Computed values

ωB97X-D3(BJ) predicts that gaseous AuI2 (name: gold diiodide) has a harmonic frequency ω_1 (of 4 modes, lowest first) of 24 cm⁻¹, a harmonic frequency ω_2 (of 4 modes, lowest first) of 59 cm⁻¹, a harmonic frequency ω_3 (of 4 modes, lowest first) of 182 cm⁻¹ and a harmonic frequency ω_4 (of 4 modes, lowest first) of 255 cm⁻¹. r2SCAN+rVV10 predicts that the reaction O-[C4H12NSi]* + Hf(OiPr)4 → O-Hf(OiPr)3* + [C4H12NSi]OiPr (Hf(OiPr)4 = tetraisopropoxohafnium) at a full inhibitor layer of bis(dimethylamino)dimethylsilane (bound by SiMe2(NMe2)2 + H* → SiC4H12N* + C2H7N; 2.1 per nm²), less one molecule per cell, on amorphous SiO2 surface with an OH density of 4.1 nm⁻² (1.45 nm² supercell) (remark: not checked against measurements; an unconfirmed saddle; crowded by its periodic images; one patch of a glass that a learned potential made; the reference layer relaxed to a lower form; the slab has a lower form) has a reaction barrier from the adsorbed state of 1.51 eV. r2SCAN ΔSCF predicts that titanium replacing germanium (Ti_Ge) in rutile GeO2 (space group P4_2/mnm) (charge 0, atom: Ge with 6 O at 1.87 to 1.91 Å, 2.9 Å from the defect) (remark: such values missed their lab check) has a ΔBE(Ge 2p) vs. defect-free bulk of -0.04 eV, an initial-state term of ΔEB(Ge 2p) (defective minus perfect crystal) of -0.02 eV and a core-hole screening component of the germanium 2p XPS chemical shift vs. the defect-free crystal of -0.02 eV. PBE0-D3(BJ)//ωB97X-D3(BJ) predicts that the gas-phase reaction MoH2Cp2 + SiCl(OSiH3)3 → MoH2CpCl + Si(OSiH3)3(cyclo[CHCHCHCHCH]) (second reactant: a molecular model of a chloride; surface modeled: silica) (remark: not checked against measurements; the saddle lies below the separated products) has an enthalpic barrier at 298 K from infinitely separated reactants along the singlet reaction path of 176.2 kJ/mol. B3LYP-D4/C-PCM with no outer waters gives aqueous-phase [Cr(C3H2O4)(H2O)4]+ (octahedral, quartet, ligand bound by 2 carboxyl O; ligand, in any protonation state: malonate) a r(Cr–O_carboxyl) of 1.910 Å, a d_min(Cr–OH2) of 2.022 Å and a longest Cr–OH2 bond length of 2.054 Å. TASK predicts that O interstitial near the amorphous Al2O3/amorphous InGa3Zn2O8 interface (0.9 Å into the amorphous InGa3Zn2O8 from interface 2, bonded to 1 Al + 1 In + 1 O at charge +2, bonded to 1 Ga + 1 In + 1 Zn at charge -2) (remark: one site in one model; not converged with the cell's size; the same calculation in HSE06 missed its lab check) has an effective U for charge state +1 of 0.04 eV. ωB97M-V without VV10//ωB97X-D3(BJ) gives gaseous CH2NHMe (name: methylaminomethyl radical) a μ of 1.28 D. r2SCAN+rVV10 predicts that the etch step PF3(g) → F (on 1 Ti) + PF2 (on 1 O and 1 Ti) (PF3 breaking its P-F bond) on clean rutile TiO2(110) surface (1.15 nm² surface cell) (remark: not checked against measurements; sensitive to the slab's thickness) has an E_ads before reaction (negative = bound) of -0.66 eV and a reaction energy with the separated reactants as the zero of energy of -1.72 eV.